Simulation summary

We ran r2SCAN+rVV10 with HSE06 band edges on O(Sb) in Ba4TiSb4 [No. 137] and found that its transition level above valence band (+1/0) is 0.93 eV and its transition level below conduction band (+1/0) is 0.15 eV. We ran r2SCAN with HSE06 band edges on C on N's site in Hf2N2S [P-3m1] (in the growth that favours it most) (remark: further charges may be stable) and found that its formation energy with Fermi level in mid gap is 1.64 eV. We ran r2SCAN+rVV10 with HSE06 band edges on Se vacancy in W2MoSe6 [P-6m2] (site 2h at 1/3 2/3 0.41) (remark: further charges may be stable) and found that its zero phonon line (hole capture at charge -1) is 1.31 eV, its relaxation energy (hole capture at charge -1) is 0.09 eV, its mean phonon energy (hole capture at charge -1) is 18 meV, its lower bound on the Huang Rhys factor (hole capture at charge -1) is 4.9, its classical barrier to nonradiative capture (hole capture at charge -1) is 4.16 eV and its emission peak if radiative (hole capture at charge -1) is 1.22 eV. When the C(Al)–V(Al) complex in α-aluminium oxide is calculated with hybrid DFT (HSE06) (remark: the host may rearrange around C_Al–v_Al(-7); C_Al–v_Al(-7) may not be converged; the host may rearrange around C_Al(-3); v_Al can rearrange into a lower defect), the binding energy (positive if they attract) (C_Al(-3) + v_Al(-3) + e⁻ → C_Al–v_Al(-7)) is -1.41 eV. We ran hybrid DFT (HSE06) on a (11-1)-oriented surface of SbO(PO4) [No. 15] (a half layer of Sb termination above O, from the bulk band edges) and found that its electron affinity is 3.8 eV. When the (11-21) surface of LaRh3Si2 [P6/mmm] (ending in half a plane of Rh over LaRh2Si2) is calculated with DFT (r2SCAN), the work function is 4.1 eV. When diffusion of interstitial Li in garnet Y3Al5O12 (1+ charge state) is calculated with CCSD(T) embedded in RPA+ (remark: this method missed its lab check), the migration barrier (in all three dimensions) is 0.29 eV. When Mg(Sc) in ScVO4 (scandium orthovanadate) [No. 63] is calculated with r2SCAN with HSE06 band edges, the transition level above valence band (0/-1) is 0.92 eV and the transition level below conduction band (0/-1) is 3.71 eV. We ran r2SCAN+rVV10 on the (10-14) PbSb2Te4 surface [No. 166] (Te termination above Sb) and found that its tensile surface stress averaged over directions is 0.3 N/m. We ran hybrid DFT (HSE06) on Tb(Na) in Na2Sb4O7 [No. 15] (remark: further charges may be stable; 4f levels left out) and found that its transition level above valence band (+2/0) is 2.89 eV and its transition level below conduction band (+2/0) is 1.15 eV. We ran hybrid DFT (HSE06) on the S(C)–O(i) complex in 4H-carborundum (remark: at or just beyond a band edge in HSE06) and found that its transition level above valence band (0/-1) is 3.21 eV and its transition level below conduction band (0/-1) is -0.07 eV. We ran hybrid DFT (HSE06) on the Ti(Zr)–V(Zr) complex in baddeleyite (zirconium oxide) (remark: some electrons of Ti_Zr–v_Zr(-5) may be the host's own; Ti_Zr–v_Zr(-5) may not be converged; Ti_Zr–v_Zr can rearrange into a lower defect; v_Zr can rearrange into a lower defect) and found that its binding energy (positive if they attract) (Ti_Zr(-1) + v_Zr(-4) → Ti_Zr–v_Zr(-5)) is -0.46 eV.